Calculated properties

Tb3Ni6Sn5 in Immm by r²SCAN -> G 48 GPa, Young's modulus 125 GPa
CuBa2O2Se in P4/mmm by r²SCAN -> G 40.2 GPa, Young's modulus 101 GPa
VGa3O7 in R3m by r2SCAN+U -> G 58 GPa, Young's modulus 155 GPa
La5Sn3 in P63/mcm by r²SCAN -> G 26 GPa, Young's modulus 67 GPa
ZrBaTe3 in Pnma by r²SCAN -> G 19 GPa, Young's modulus 48 GPa
AlWCo2 in Fm-3m by r²SCAN -> G 119 GPa, Young's modulus 304 GPa
NaY(PO4)F in C2/m by r²SCAN -> G 51 GPa, Young's modulus 133 GPa
InCd2CuSe4 in Cm by r²SCAN -> G 18 GPa, Young's modulus 48 GPa
C4H2O3Cl2 in P-1 by r2SCAN+rVV10 -> G 6 GPa, Young's modulus 16 GPa
LaPdGa3 in I-4m2 by r2SCAN+rVV10 -> G 34 GPa, Young's modulus 92 GPa
Ga3Mn2 in P4/m by r²SCAN -> G 58 GPa, Young's modulus 143 GPa
Al2FeLi3O6 in C2/m by r2SCAN+U -> G 99 GPa, Young's modulus 242 GPa
CsAl3Se8O21 in P-62c by r2SCAN+rVV10 -> G 27 GPa, Young's modulus 68 GPa
CuBa2GeSi2 in Fmmm by r²SCAN -> G 42.5 GPa, Young's modulus 102 GPa
Sn2Cu2Ca in C2/m by r²SCAN -> G 31 GPa, Young's modulus 82 GPa
Fe2Gd2Br in P63/mmc by r²SCAN -> G 31 GPa, Young's modulus 81 GPa
CoHfGe in Pnma, without spin polarization by r²SCAN -> G 95.5 GPa, Young's modulus 243 GPa
CaSn(BO3)2 in R-3 by r²SCAN -> G 64 GPa, Young's modulus 165 GPa
GaRh5Zr2 in Pbam by r²SCAN -> G 96 GPa, Young's modulus 251 GPa
Ga2BaLi2Ge2 in R-3m by r²SCAN -> G 36 GPa, Young's modulus 87 GPa
Ti2GeC MAX phase in P63/mmc by r²SCAN -> G 115 GPa, Young's modulus 281 GPa
dimanganese arsenide in P4/nmm by r²SCAN -> G 32 GPa, Young's modulus 83 GPa
Ti3W2MoB4 in Amm2 by r²SCAN -> G 204 GPa, Young's modulus 487 GPa
Pr2PbSi2S8 in Cc by r²SCAN -> G 16 GPa, Young's modulus 43 GPa
vanadia in C2/m by r2SCAN+rVV10 -> G 40 GPa, Young's modulus 102 GPa
Al2GaInO6 in C2/c by r²SCAN -> G 66 GPa, Young's modulus 168 GPa
AuMoTi2 in Fm-3m by r²SCAN -> G 65 GPa, Young's modulus 174 GPa
AlSiTe3 in P-31m by r2SCAN+rVV10 -> G 18 GPa, Young's modulus 45 GPa
Sr2SF2 in P-3m1 by r²SCAN -> G 35 GPa, Young's modulus 87 GPa
HgNa2GeSe4 in I-42m by r²SCAN -> G 11 GPa, Young's modulus 30 GPa
Ba3Sc2S6 in I4/mmm by r²SCAN -> G 25 GPa, Young's modulus 65 GPa
Zn2GeSiP4 in I-4 by r²SCAN -> G 57 GPa, Young's modulus 142 GPa